DFT results

r²SCAN+U, scaled to measurement run on Mg2Au3TaO6 (C2/m) finished: Mn²⁺ emission energy (r2SCAN+U) = 1.52 eV
r²SCAN+U, scaled to measurement run on LiMg6Zn3Be3ScS14 (Pm), ion: Mn2+, site: Zn finished: Mn²⁺ emission energy (r2SCAN+U) = 2.10 eV
r²SCAN+U, scaled to measurement run on NaLiCaZrF8 (C2) finished: Mn²⁺ emission energy (r2SCAN+U) = 2.34 eV
r²SCAN+U, scaled to measurement run on Ca(BF4)2 (I-4m2), ion: Mn2+ finished: Mn²⁺ emission energy (r2SCAN+U) = 2.80 eV
r²SCAN+U, scaled to measurement run on Mg27Te16Se7S4 (F-43m) finished: Mn²⁺ emission energy (r2SCAN+U) = 1.70 eV
r²SCAN+U, scaled to measurement run on orthorhombic CaGeO3 perovskite, ion: Mn2+, site: Ca finished: Mn²⁺ emission energy (r2SCAN+U) = 2.09 eV
r²SCAN+U, scaled to measurement run on Mg4(SO4)3(SeO4) (P-4m2) finished: Mn²⁺ emission energy (r2SCAN+U) = 2.59 eV
r²SCAN+U, scaled to measurement run on CaY2O4 (Fd-3m) finished: Mn²⁺ emission energy (r2SCAN+U) = 2.72 eV